According to DFT (r2SCAN), Al2La8Zn in Immm has a La 5d partial density of states at the Fermi level per eV per La atom of 1.10, a La 4f partial density of states at the Fermi level per eV per La atom of 0.13, a Zn 3d partial density of states at the Fermi level per eV per Zn atom of 0.013 and an Al 3p partial density of states at the Fermi level per eV per Al atom of 0.37. According to r²SCAN+rVV10, Br6InRbSn in P312 has a magnitude of C_Q(In) of 10.2 MHz, a frequency of the uppermost In NQR line of 1.70 MHz, a V_zz at the Sn nucleus of 1.41 ×10²¹ V/m², an EFG asymmetry parameter η at the Sn site of 0.00, a V_zz at the Br nucleus of 21.2 ×10²¹ V/m² and an EFG asymmetry parameter η at the Br site of 0.87. At the r²SCAN+U level, CoO6SnSr2 in P4/mmm shows a Sr 4d partial density of states at the Fermi level per eV per Sr atom of 0.001, a Co 3d partial density of states at the Fermi level per eV per Co atom of 0.11, a Sn 5s partial density of states at the Fermi level per eV per Sn atom of 0.003, a Sn 5p partial density of states at the Fermi level per eV per Sn atom of 0.008 and an O 2p partial density of states at the Fermi level per eV per O atom of 0.060. According to DFT (r2SCAN), Ag2MgSn in P4/mmm has a ΔH_f of -0.1 eV per atom. According to DFT (r2SCAN), Be2CsF8Tl in C2/m has a hole effective mass at 6° from [10−1] of 8.8 m₀, a m*_h,b of 26 m₀ and a hole effective mass at 9° from [101] of 30 m₀. At the r²SCAN+U level, Cl6InLiNp in P-31c shows a spontaneous magnetization of 0.13 T. At the r²SCAN+rVV10 level, Cs2LiSnBr5 in Cmc21 shows a ΔH_f of -1.6 eV per atom. According to hybrid DFT (HSE06), Sr5Ca3MnFe7O24 in Cm has a calculated E_gap of 0.0 eV. According to r²SCAN+rVV10, C5H9N3O2 in P2_1/c has an average Bader charge of C of 0.98 e, an average Bader charge of H of 0.07 e, an average Bader charge of O of -1.25 e and an average Bader charge of N of -1.01 e. At the DFT (r2SCAN) level, Hg2Sr3 in P4/mbm shows an average Bader charge of Sr of 1.13 e and an average Bader charge of Hg of -1.69 e. According to DFT (r2SCAN), H9RaRe in P6_3/mmc has a splitting of the top two valence bands of 0.00 eV. According to r²SCAN+rVV10, Ba2LaSe4Y in P2/m has an electronic density of states at the Fermi level N(E_F) of 0.40 per eV per atom.